Calculated properties

With PBE, we obtain for WSiC2 (space group P3m1) a density of electronic states g(E) within roughly 0.4 eV on either side of the Fermi level of 0.331 states/eV per atom.
Calculations on B2 TaW with LDA yield a density of electronic states g(E) within roughly 0.4 eV on either side of the Fermi level of 0.648 states/eV per atom and a ΔE_mix vs. Im-3m Ta and Im-3m W of -109.0 meV per atom.